{"compound": "Br3Li2Rb", "space_group": "Cmc21", "method": "r2SCAN+rVV10", "computed band gap [eV]": 4.8}
{"compound": "HgNp", "space_group": "P4/mmm", "method": "DFT-PBE", "magnetic moment [μB/atom]": 0.0}
{"compound": "CaFe2O6Si", "space_group": "C2", "method": "r2SCAN+U", "largest atomic moment [μB]": 3.98, "magnetisation [T]": 0.00, "lead of parallel spins over the best other order [meV per magnetic atom]": -159}
{"compound": "LiFeAsO4", "space_group": "Imma", "method": "r2SCAN+U", "computed band gap [eV]": 2.3}
{"compound": "rock-salt tin telluride", "space_group": "Fm-3m", "method": "r2SCAN+rVV10", "density [g/cm³]": 6.45, "energy above competing phases [meV/atom]": -39, "cohesive energy [eV/atom]": 3.27, "observed": "density = 6.44 g/cm³ (rock salt, 300 K), cohesive energy = 568 kJ/mol (heats of formation)"}
{"compound": "O8TiVZr2", "space_group": "I-42m", "method": "DFT-r2SCAN", "magnetic moment [μB/atom]": 0.1}
{"compound": "Be2F2O4S", "space_group": "Fdd2", "method": "DFT-r2SCAN", "density [g/cm³]": 2.38, "energy above competing phases [meV/atom]": 3, "cohesive energy [eV/atom]": 5.11}
{"compound": "AgF4Hg", "space_group": "P4/mbm", "method": "DFT-r2SCAN", "volume [Å³/atom]": 14}